pair of neutral K and Ba atoms in vacuum, lowest state found, referenced to the free atoms
functional: scalar-relativistic LDA
remark: not checked against measurements
interatomic potential at 0.6 Å: 1020.6 eV
interatomic potential at 0.7 Å: 616.8 eV
interatomic potential at 0.8 Å: 398.2 eV
interatomic potential at 0.9 Å: 269.7 eV
interatomic potential at 1 Å: 186.9 eV
interatomic potential at 1.1 Å: 129.2 eV

pair of neutral Li and Ga atoms in vacuum, lowest state found, referenced to the free atoms
functional: scalar-relativistic LDA
remark: not checked against measurements
interatomic potential at 2.2 Å: -0.799 eV

pair of neutral Zn and Lu atoms in vacuum, lowest state found, referenced to the free atoms
functional: scalar-relativistic CCSD(T)
remark: not checked against measurements
interatomic potential at 1.5 Å: 18.66 eV
interatomic potential at 1.6 Å: 12.97 eV
interatomic potential at 1.8 Å: 6.543 eV
interatomic potential at 2.2 Å: 1.357 eV
interatomic potential at 2.4 Å: 0.358 eV
interatomic potential at 2.6 Å: -0.117 eV

an isolated pair of neutral Cr and Au atoms, lowest electronic state found, relative to the separate atoms
functional: scalar-relativistic PBE0
remark: not checked against measurements
interatomic potential at 2.2 Å: -1.496 eV

pair of neutral Sc and I atoms in vacuum, lowest state found, referenced to the free atoms
functional: scalar-relativistic ωB97M-V
remark: not checked against measurements
interatomic potential at 1.2 Å: 85.85 eV
interatomic potential at 1.3 Å: 59.04 eV
interatomic potential at 1.4 Å: 41.01 eV
interatomic potential at 1.5 Å: 28.11 eV
interatomic potential at 1.6 Å: 18.42 eV
interatomic potential at 1.8 Å: 6.757 eV

pair of neutral O and Ar atoms in vacuum, lowest state found, referenced to the free atoms
functional: scalar-relativistic LDA
remark: not checked against measurements
interatomic potential at 0.35 Å: 951.0 eV
interatomic potential at 0.4 Å: 687.3 eV
interatomic potential at 0.45 Å: 515.1 eV
interatomic potential at 0.5 Å: 395.4 eV
interatomic potential at 0.6 Å: 230.7 eV
interatomic potential at 0.7 Å: 128.9 eV

pair of neutral K and Ru atoms in vacuum, lowest state found, referenced to the free atoms
functional: scalar-relativistic CCSD(T)
remark: not checked against measurements; less sure, as one determinant describes the pair poorly
interatomic potential at 1.8 Å: 2.784 eV

pair of neutral H and Kr atoms in vacuum, lowest state found, referenced to the free atoms
functional: scalar-relativistic LDA
remark: not checked against measurements
interatomic potential at 2 Å: 0.216 eV
interatomic potential at 2.2 Å: 0.066 eV
interatomic potential at 2.4 Å: -0.004 eV
interatomic potential at 2.6 Å: -0.034 eV

an isolated pair of neutral Mn and Mo atoms, lowest electronic state found, relative to the separate atoms
functional: scalar-relativistic PBE0
remark: not checked against measurements
interatomic potential at 1.2 Å: 32.04 eV
interatomic potential at 1.3 Å: 17.72 eV
interatomic potential at 1.4 Å: 9.541 eV
interatomic potential at 1.5 Å: 5.165 eV
interatomic potential at 1.6 Å: 2.923 eV
interatomic potential at 1.8 Å: 1.305 eV

pair of neutral Ga and Te atoms in vacuum, lowest state found, referenced to the free atoms
functional: scalar-relativistic PBE0
remark: not checked against measurements; the basis may hold a barely bound electron too tightly
interatomic potential at 0.4 Å: 4619.5 eV

pair of neutral V and Cs atoms in vacuum, lowest state found, referenced to the free atoms
functional: scalar-relativistic PBE0
remark: not checked against measurements
interatomic potential at 0.7 Å: 645.9 eV
interatomic potential at 0.8 Å: 408.0 eV
interatomic potential at 0.9 Å: 268.5 eV
interatomic potential at 1 Å: 177.6 eV
interatomic potential at 1.1 Å: 117.0 eV
interatomic potential at 1.2 Å: 78.91 eV

an isolated pair of neutral B and Zr atoms, lowest electronic state found, relative to the separate atoms
functional: scalar-relativistic r2SCAN
remark: not checked against measurements; r2SCAN's free Zr atom has a configuration that isn't the lowest in CCSD(T)
interatomic potential at 1.3 Å: 6.315 eV
interatomic potential at 1.4 Å: 2.754 eV
interatomic potential at 1.5 Å: 0.481 eV
interatomic potential at 1.6 Å: -0.931 eV
interatomic potential at 1.8 Å: -2.253 eV

pair of neutral K and Ti atoms in vacuum, lowest state found, referenced to the free atoms
functional: scalar-relativistic Hartree-Fock
remark: not checked against measurements
interatomic potential at 0.2 Å: 8086.9 eV
interatomic potential at 0.25 Å: 5166.4 eV
interatomic potential at 0.3 Å: 3398.8 eV
interatomic potential at 0.35 Å: 2329.8 eV
interatomic potential at 0.4 Å: 1648.8 eV
interatomic potential at 0.45 Å: 1198.0 eV

pair of neutral Mg and Sb atoms in vacuum, lowest state found, referenced to the free atoms
functional: scalar-relativistic PBE0
remark: not checked against measurements
interatomic potential at 1.2 Å: 46.52 eV
interatomic potential at 1.3 Å: 32.22 eV
interatomic potential at 1.4 Å: 22.79 eV
interatomic potential at 1.5 Å: 16.31 eV
interatomic potential at 1.6 Å: 11.50 eV
interatomic potential at 1.8 Å: 5.386 eV

an isolated pair of neutral C and Tc atoms, lowest electronic state found, relative to the separate atoms
functional: scalar-relativistic Hartree-Fock
remark: not checked against measurements
interatomic potential at 0.45 Å: 734.5 eV
interatomic potential at 0.5 Å: 545.0 eV
interatomic potential at 0.6 Å: 313.1 eV
interatomic potential at 0.7 Å: 181.8 eV
interatomic potential at 0.8 Å: 104.7 eV
interatomic potential at 0.9 Å: 58.99 eV

pair of neutral Ba and Ta atoms in vacuum, lowest state found, referenced to the free atoms
functional: scalar-relativistic MP2
remark: not checked against measurements; lacks spin-orbit coupling, which matters here
interatomic potential at 2.6 Å: -0.687 eV